According to r2SCAN+rVV10, polar orthorhombic (Pca21) HfO2 with Ca on 3.12% of the cation sites and compensating vacancies on 1.56% of the O sites ((111) film at +1% biaxial strain, one quasi-random Hf31CaO63 cell, uniform polarization reversal with the polar and spacer layers swapping roles) (remark: not checked against measurements) has an energy of the reversed state relative to the start, with the dopants left in place of 13.8 meV per formula unit, a spontaneous polarization (half the charge switched along c) of 48.2 μC/cm² and a spontaneous polarization (normal to the film) of 27.8 μC/cm².

At the DFT (PBEsol) level, polar orthorhombic (Pca21) ZrO2 with Gd on 6.25% of the cation sites and compensating vacancies on 1.56% of the O sites ((001) film at -2% biaxial strain, one quasi-random Zr30Gd2O63 cell, uniform polarization reversal with oxygen crossing the cation planes, through Pbcm) (remark: not checked against measurements) shows an energy of the reversed state relative to the start, with the dopants left in place of 16.1 meV per formula unit and a spontaneous polarization (half the charge switched along c) of 68.2 μC/cm².

At the DFT-LDA level, polar orthorhombic (Pca21) Hf0.5Zr0.5O2 with Y on 3.12% of the cation sites, Ga on 3.12% of the cation sites and compensating vacancies on 1.56% of the O sites (stress-free, one quasi-random Hf15Zr15YGaO63 cell, uniform polarization reversal with the polar and spacer layers swapping roles) (remark: not checked against measurements) shows an energy of the reversed state relative to the start, with the dopants left in place of 15.4 meV per formula unit and a spontaneous polarization (half the charge switched along c) of 50.8 μC/cm².

According to DFT (r2SCAN), Pca2₁ Hf$_{0.5}$Zr$_{0.5}$O$_2$ with Lu on 12.5% and Nb on 12.5% of the cation sites (no applied stress, Hf$_{12}$Zr$_{12}$Lu$_4$Nb$_4$O$_{64}$ quasirandom supercell (one configuration), homogeneous reversal via polar-spacer layer interchange) (remark: not checked against measurements) has an energy of the reversed state relative to the start, with the dopants left in place of -5.2 meV per formula unit and a spontaneous polarization (half the charge switched along c) of 51.2 μC/cm².

According to r2SCAN+rVV10, Pca2₁ Hf$_{0.5}$Zr$_{0.5}$O$_2$ with Ga on 3.12% and Ta on 3.12% of the cation sites (no applied stress, Hf$_{15}$Zr$_{15}$GaTaO$_{64}$ quasirandom supercell (one configuration), homogeneous reversal via polar-spacer layer interchange) (remark: not checked against measurements) has an energy of the reversed state relative to the start, with the dopants left in place of -1.0 meV per formula unit and a spontaneous polarization (half the charge switched along c) of 51.6 μC/cm².

At the r2SCAN+rVV10 level, substoichiometric polar Pca2_1 HfO$_2$ with uncompensated oxygen vacancies occupying 1.56% of the O sublattice ((111) film at +2% biaxial strain, Hf32O63 cell, uniform polarization reversal with the polar and spacer layers swapping roles) (remark: not checked against measurements) shows an energy of the reversed state relative to the start, with the dopants left in place of 8.8 meV per formula unit, a spontaneous polarization (half the charge switched along c) of 49.2 μC/cm² and a spontaneous polarization (normal to the film) of 28.1 μC/cm².

According to DFT (PBEsol), polar orthorhombic (Pca21) Hf0.5Zr0.5O2 with Te on 12.5% of the cation sites (stress-free, one quasi-random Hf14Zr14Te4O64 cell, uniform polarization reversal with the polar and spacer layers swapping roles) (remark: not checked against measurements) has an energy of the reversed state relative to the start, with the dopants left in place of 5.7 meV per formula unit and a spontaneous polarization (half the charge switched along c) of 45.3 μC/cm².

According to DFT (PBEsol), HfO$_2$:Sn (polar orthorhombic, Pca2_1) with Sn on 6.25% of cation sites and 3.12% of O sites vacant, the vacancies uncompensated (no applied stress, Hf$_{30}$Sn$_2$O$_{62}$ quasirandom supercell (one configuration), homogeneous reversal via polar-spacer layer interchange) (remark: not checked against measurements) has an energy of the reversed state relative to the start, with the dopants left in place of 42.1 meV per formula unit and a spontaneous polarization (half the charge switched along c) of 49.3 μC/cm².

According to DFT (r2SCAN), substoichiometric polar Pca2_1 ZrO$_2$ with uncompensated oxygen vacancies occupying 6.25% of the O sublattice (uniform switching with interconversion of polar and spacer layers, Zr$_{32}$O$_{60}$ supercell, no external stress) (remark: not checked against measurements; an electronic state is unsure; a structure has almost no gap, so the k-mesh may be too coarse) has an energy of the reversed state relative to the start, with the dopants left in place of 32.5 meV per formula unit.

According to DFT (r2SCAN), polar orthorhombic (Pca21) Hf0.5Zr0.5O2 with Sc on 6.25% of the cation sites and compensating vacancies on 1.56% of the O sites ((001) film at 0% biaxial strain, one quasi-random Hf15Zr15Sc2O63 cell, uniform polarization reversal with the polar and spacer layers swapping roles) (remark: not checked against measurements) has an energy of the reversed state relative to the start, with the dopants left in place of 12.1 meV per formula unit and a spontaneous polarization (half the charge switched along c) of 48.0 μC/cm².

At the DFT (PBEsol) level, substoichiometric polar Pca2_1 ZrO$_2$ with uncompensated oxygen vacancies occupying 3.12% of the O sublattice (uniform switching with interconversion of polar and spacer layers, Zr$_{32}$O$_{62}$ supercell, no external stress) (remark: not checked against measurements; an electronic state is unsure) shows an energy of the reversed state relative to the start, with the dopants left in place of 12.7 meV per formula unit and a spontaneous polarization (half the charge switched along c) of 55.9 μC/cm².

At the DFT-LDA level, 6.25 cat% La-doped polar orthorhombic HfO$_2$ (Pca21) with charge-compensating vacancies on 1.56% of the oxygen sites and dopants sequentially filling neighboring cation layers perpendicular to the c axis (uniform switching with interconversion of polar and spacer layers, Hf$_{30}$La$_2$O$_{63}$ supercell, no external stress) (remark: not checked against measurements) shows an energy of the reversed state relative to the start, with the dopants left in place of 16.2 meV per formula unit and a spontaneous polarization (half the charge switched along c) of 51.8 μC/cm².